1. Ba3InAs3 (Pnma): r2SCAN+rVV10 average Ba Bader charge 1.31 e, average In Bader charge 0.56 e, average As Bader charge -1.49 e
2. CaLa2Pd (Cmcm): DFT (r2SCAN) average Ca Bader charge 1.17 e, average La Bader charge 0.41 e, average Pd Bader charge -1.99 e
3. orthorhombic Rb2KNpO5 (Immm): DFT (r2SCAN) average Rb Bader charge 0.85 e, average K Bader charge 0.88 e, average Np Bader charge 2.89 e, average O Bader charge -1.10 e
4. cubic Fr2TlGdF6 (Fm-3m): DFT (r2SCAN) average Fr Bader charge 0.93 e, average Tl Bader charge 0.87 e, average Gd Bader charge 2.29 e, average F Bader charge -0.84 e